DFT results

According to r2SCAN, IrNb₅B₄ in No. 59 has a shear modulus μ of 144 GPa and a Young's modulus E of 367 GPa.

According to r2SCAN, Ni₃Hf in No. 139 has an RMS Fermi velocity vF,rms of 4.11 10⁵ m/s, an ωp,a of 3.42 eV, an ωp (E ∥ b) of 3.42 eV and a plasma frequency along the c axis of 1.75 eV.

At the HSE06+D3 level, ZnCd₂MgTe₄ in No. 82 shows a calculated electronic band gap of 2.28 eV.

According to PBEsol, the (110) surface plane of Ta₄SrC₄ in No. 87 has a γ_surf of 2.17 J/m².

At the r2SCAN level, Cu₄₈TcGe₇ in No. 25 shows a calculated electronic band gap of 0.00 eV.

At the HSE06 level, Zr₂RbN₃ in No. 139 shows a formation enthalpy of -1.35 eV per atom.

According to r2SCAN, Tl2Ti2O7 in Fd-3m has a magnetization M of 0.00 μB/atom.

At the HSE06 level, TcNb₁₀Bi₄TeO₃₆ in No. 1 shows a calculated electronic band gap of 2.75 eV.

At the HSE06 level, Ta₃AgS₆ in No. 150 shows a calculated electronic band gap of 0.00 eV.

According to r2SCAN, BeAg₂₄Sr₇F₄₈ in No. 8 (remark: the magnetic order is undecided) has a largest local moment of 0.48 μ_B, a net magnetization of 0.07 T, a magnitude of the spin polarisation of the Fermi-level density of states of 100 % and an E(lowest non-FM order) − E(FM) of 1 meV per magnetic atom.

At the r2SCAN level, Zr₅ZnCe₂N₁₀ in No. 8 shows a formation enthalpy of -1.60 eV per atom.

At the r2SCAN level, CaLaNi4Si4 in Cmmm shows a shear modulus μ of 57 GPa and a Young's modulus E of 147 GPa.